Within r²SCAN+SOC, Cu9Hg2Ge in P4/mmm (in the Cu9Zn2Ge lattice) is found to have a N(E) within ~0.4 eV of E_F of 0.237 states/eV per atom.

Within PET-OMat-S+D3(BJ) (machine-learned potential), MgCu2SnTe4 in I-42m is found to have a bulk modulus B of 49 GPa.